{"compound": "fluorinated α-Al2O3(0001), with 15.3 F per nm²", "system": "reaction Al(hfac)* + 2 F* → Al vacancy + AlF2(hfac)(g) at a top Al atom (originally bonded to 3 O and 3 F), 1.37 nm² cell", "method": "HSE06-D3(BJ)//r2SCAN+rVV10", "remark": "not checked against measurements; a state may be metastable", "E_des(etch product) [eV]": 2.07}
{"compound": "fluorinated (-111)-oriented slab of monoclinic HfO2 with 18.3 × 10¹⁴ fluorine atoms per cm²", "system": "reaction Hf(acnac)* + 3 F* → Hf vacancy + HfF3(acnac)(g) (acnac = 4-iminopent-2-en-2-olate) at a top Hf atom (originally bonded to already come out onto the surface, 6.3 Å from its site, and has 6 F), rebuilt surface geometry, in-plane cell area 1.31 nm²", "method": "RPBE//r2SCAN+rVV10", "remark": "not checked against measurements; the surface has many rebuilt forms, and lower ones may exist; the surface is metastable, as it has a lower form", "E_des(etch product) [eV]": 0.22}